{"compound": "clean silicon (001) 2×1 surface under an equibiaxial in-plane strain of +1.5%", "system": "reaction SiH3CH3(g) → SiH2CH3* + H* (dissociative adsorption) at the two atoms of one dimer (bare Si and bare Si), periodic surface cell, 2.44 nm²", "method": "RPBE//r2SCAN+rVV10", "remark": "not checked against measurements", "precursor-state adsorption energy before reaction (negative = bound) [eV]": -0.08, "overall reaction energy, from the separated reactants to the product [eV]": -1.70}
{"compound": "OH-terminated a-SiO2, 4.1 OH/nm²", "system": "etch step (*O)3Si(OH) + H2O(g) → (*O)2Si(OH)2 + *OH (H2O breaking the Si-O back bond), initial Si site coordination: 4 O at 1.59/1.61/1.64/1.65 Å, A_cell = 1.45 nm²", "method": "RPBE//r2SCAN+rVV10", "remark": "not checked against measurements; one patch of a glass that a learned potential made; one site of one small amorphous model; the surface is metastable, as it has a lower form", "adsorption energy of the unreacted molecule (negative = exothermic) [eV]": -0.44, "reaction energy ΔE_r from the isolated reactants to the product [eV]": -0.88, "lowest reaction energy found among the sites, separated reactants to product [eV]": -1.04}